rhombohedral CsRbSrSe<sub>2</sub>O<sub>8</sub> (R3m, #160) by DFT-HSE06 (remark: doubtful: the cell and its end members may not have kept one structure) → Rb<sub>2</sub>SrSe<sub>2</sub>O<sub>8</sub>–Cs<sub>2</sub>SrSe<sub>2</sub>O<sub>8</sub> mixing energy (R-3m endmembers as reference) 3.098 meV atom⁻¹